| crystal | space group | case | method | remark | result | experiment |
|---|---|---|---|---|---|---|
| FeNiGa4 | P4/mmm, tetragonal | - | r²SCAN+rVV10 | - | mass per unit volume 7.29 g cm⁻³; decomposition energy (negative if stable) 52 meV per atom; cohesive energy of the solid 3.86 eV atom⁻¹; DOS at E_F 0.40 per eV per atom | - |
| KPt2Te3 | R-3m | - | r²SCAN+rVV10 | - | formation energy -0.64 eV atom⁻¹ | - |
| Hg2GeSiS4 | I-42m, tetragonal | - | r²SCAN+rVV10 | - | mass per unit volume 4.99 g cm⁻³; decomposition energy (negative if stable) 114 meV per atom; cohesive energy of the solid 3.15 eV atom⁻¹; DOS at E_F 0.09 per eV per atom | - |
| LiCaLaWO6 | P21 | - | r2SCAN | - | calculated energy band gap 3.82 eV | - |
| MgIn8 | I4/mmm, tetragonal | - | r²SCAN+rVV10 | - | total magnetic moment per atom 0.00 μB/atom | - |
| Hf2W3Al | R-3m, rhombohedral | (11-23)-oriented surface | r2SCAN | - | vacuum work function 3.94 eV | - |
| VSbO5 | Pnma, orthorhombic | - | r²SCAN+U+rVV10 | - | bulk modulus 67 GPa | - |
| W3TeS5 | Cmc21, orthorhombic | (110)-oriented surface | r²SCAN+rVV10 | - | surface energy 1.59 J m-2 | - |
| ScClF2 | Pmmn, orthorhombic | - | HSE06+D3 | - | average volume per atom 17.5 Å3/atom | - |
| NaSiB | P63/mmc, hexagonal | - | r2SCAN | - | calculated energy band gap 0.00 eV | - |
| K6Ir2O9 | Cmcm, orthorhombic | - | r2SCAN | the crystal is unstable | O2 release energy 1.05 eV per molecule | - |
| NaAgSc2O4 | P-3m1, trigonal | (01-12)-oriented surface, against: InP | HSE06, as a correction to r²SCAN+rVV10 | - | ionization potential from the HSE06 hybrid functional 5.68 eV; HSE06 electron affinity 1.47 eV | - |
| cubic ZrW2O8 | P213, cubic | - | HSE06 | - | calculated energy band gap 5.21 eV | band gap 4.0 eV (powder) |
| Al4SnSb2Te | P-42m, tetragonal | - | r2SCAN | - | formation energy -0.20 eV atom⁻¹ | - |
| Ba3SrHf4O12 | I4/mmm, tetragonal | - | r2SCAN | - | total magnetic moment per atom 0.00 μB/atom | - |
| BeAl2SiO6 | C2 | - | r²SCAN+rVV10 | - | mass per unit volume 3.65 g cm⁻³; decomposition energy (negative if stable) 50 meV per atom; cohesive energy of the solid 6.50 eV atom⁻¹ | - |